Simulation summary

- rhombohedral In4SSe3Te2 (R3m), on the lattice of Sb4SSe3Te2: TASK N(E) within ~0.2 eV of EF 0.080 states/eV per atom
- tetragonal ZnMg2O3 (I4/mmm), +1% biaxial strain in the (100) plane, other dimensions held: HSE06@PBE theoretical minimum direct band gap 4.856 eV
- Fe3Si2 (R-3m): PBEsol+SOC net spin moment 0.92 μB/atom
- tetragonal SnCuAg2Se4 (I-4): PBEsol mean atomic volume 24.8 A^3/atom
- tetragonal IrSi4O10 (P4/ncc): rVV10+U+SOC harmonic mean of the directional hole effective masses 3.166 m₀, maximum spin magnetic moment on a single atom 1.605 μ_B, maximum on-site orbital magnetic moment (absolute value) 0.101 μ_B
- tetragonal CaGeTe2 (P4/mmm): HSE06 total-energy difference E − E(ordered R-3m) -15.27 meV per atom
- As2S3 (P-1), +2% biaxial strain in the (001) plane, other dimensions held: r2SCAN+D3(BJ) harmonic mean of the directional hole effective masses 1.319 m₀, energy difference ΔE with respect to the unstrained lattice 3.361 meV per atom, mean in-plane stress (negative in compression) 1.124 GPa
- rhombohedral FeRbF6 (R-3m), spins parallel: EV93 maximum spin magnetic moment on a single atom 2.383 μ_B
- TaNb3S5Te3 (P3m1): rev-vdW-DF2 N(E) within ~0.4 eV of EF 0.719 states/eV per atom
- cubic Cu4RuTa (F-43m): SevenNet-l3i5 (machine-learned potential) formation energy from the elements -0.01 eV atom⁻¹
- tetragonal MgBeO2 (I-42d): MACE-MPA-0 (machine-learned potential) bulk modulus K 148 GPa
- Ti2TaCu3 (Cmmm): PBEsol N(E) within ~0.2 eV of EF 0.901 states/eV per atom
- triclinic C6H8I4Hg2N2 (P-1), at 2 GPa: PET-OMat-S+D3(BJ) (machine-learned potential) mean atomic volume 15.3 A^3/atom
- orthorhombic GaScYN3 (Imm2): LAK me* 0.42 m₀
- orthorhombic AgPt5 (Cmmm): EAM (force field) Hill-averaged shear modulus GH 63.72 GPa, Hill-averaged Young's modulus 177.0 GPa, Voigt-Reuss-Hill Poisson ratio ν_VRH 0.389, vL (polycrystal) 4.190 km/s, transverse sound velocity vt of the polycrystalline aggregate 1.789 km/s, Debye temperature (elastic) 243.8 K
- Pb2Sb2S3Po2 (P-3m1): r2SCAN+rVV10 Hill-averaged shear modulus GH 22.35 GPa, Hill-averaged Young's modulus 56.91 GPa, elastic constant C11 86.88 GPa, elastic constant C12 26.58 GPa, elastic constant C13 27.58 GPa
- ferrocene (C10H10Fe) (P21/c), at 4 GPa: r2SCAN+D3(BJ) longest Fe bond length in the first coordination shell 2.028 Å, volume strain εV -16.38 %
- cubic nickel(III) fluoride (NiF3) (Pm-3m), on the lattice of TiF3: PBEsol transverse sound velocity vt of the polycrystalline aggregate 3.477 km/s, Debye temperature (elastic) 456.8 K
- monoclinic Pb3Cd3Se2Te4 (Cm): MACE-MPA-0 (machine-learned potential) formation energy from the elements -0.42 eV atom⁻¹
- tetragonal iron(IV) chloride (FeCl4) (I-42m): SOGGA11 net spin moment 0.80 μB/atom
- monoclinic bismuth disulfide (BiS2) (C2/m): r2SCAN+D3(BJ) me* 0.44 m₀
- rhombohedral AlLaP2O6 (R-3m), at 10 GPa: r²SCAN mean atomic volume 10.8 A^3/atom
- K2InBiBr6 (R3): r²SCAN mean atomic volume 38.9 A^3/atom
- cubic ZnRu2Nb (Fm-3m), on the lattice of WRu2Zn: r2SCAN+SOC N(E) within ~0.2 eV of EF 0.798 states/eV per atom
- rhombohedral caesium hexafluorouranate(V) (CsUF6) (R-3): HSE06 theoretical band gap Eg 4.35 eV
- tetragonal In2Ru (P4/mmm): PBEsol bulk modulus K 118 GPa
- triclinic As5P3 (P1), P1 order with 75% unlike pairs: MS2 theoretical minimum direct band gap 0.197 eV
- monoclinic Mg6Ba2Si2Ge (Cm): BLYP theoretical band gap Eg 0.00 eV
- cubic MoNb (Pm-3m): HSE12s N(E) within ~0.2 eV of EF 0.521 states/eV per atom, ⟨vF⟩ 9.215 10⁵ m/s, Hill-averaged shear modulus GH 61.04 GPa, Hill-averaged Young's modulus 168.8 GPa, elastic constant C11 417.2 GPa, elastic constant C12 150.9 GPa
- trigonal Zn3Cd3SSe5 (P3m1): r²SCAN theoretical band gap Eg 1.18 eV
- monoclinic Hg4Cd2S3Se3 (Cm), -0.8% biaxial strain in the (100) plane: Stillinger-Weber (force field) energy difference ΔE with respect to the unstrained lattice 0.909 meV per atom, mean in-plane stress (negative in compression) -0.677 GPa
- MnFe2Pb3 (Cmmm): r²SCAN vL (polycrystal) 3.252 km/s, transverse sound velocity vt of the polycrystalline aggregate 1.795 km/s, Debye temperature (elastic) 214.8 K